We ran derived from diffusion Monte Carlo on cohesion (with LDA's fixed nodes, against r²SCAN+rVV10) on BaMg2P2 [P-3m1] and found that its lowering of the cohesive energy by diffusion Monte Carlo is 0.24 eV per atom. When IOF3 [Cm] is calculated with derived from diffusion Monte Carlo on cohesion (with LDA's fixed nodes, against r²SCAN+rVV10), the lowering of the cohesive energy by diffusion Monte Carlo is 0.23 eV per atom. When IBr [Cmcm] is calculated with derived from diffusion Monte Carlo on cohesion (with LDA's fixed nodes, against r²SCAN+rVV10), the lowering of the cohesive energy by diffusion Monte Carlo is 0.21 eV per atom. When SeO2 [Ama2] is calculated with derived from diffusion Monte Carlo on cohesion (with LDA's fixed nodes, against r²SCAN+rVV10), the lowering of the cohesive energy by diffusion Monte Carlo is 0.23 eV per atom. We ran derived from diffusion Monte Carlo on cohesion (with LDA's fixed nodes, against r²SCAN) on NaMgSb [P4/nmm] and found that its lowering of the cohesive energy by diffusion Monte Carlo is 0.08 eV per atom. We ran derived from diffusion Monte Carlo on cohesion (with LDA's fixed nodes, against r²SCAN) on BaMgBeP2 [P3m1] and found that its lowering of the cohesive energy by diffusion Monte Carlo is 0.20 eV per atom. When BeH2 [I-42d] is calculated with derived from diffusion Monte Carlo on cohesion (with LDA's fixed nodes, against r²SCAN), the lowering of the cohesive energy by diffusion Monte Carlo is 0.12 eV per atom. When ZrI2 [R3m] is calculated with derived from diffusion Monte Carlo on cohesion (with LDA's fixed nodes, against r²SCAN+rVV10), the lowering of the cohesive energy by diffusion Monte Carlo is 0.05 eV per atom.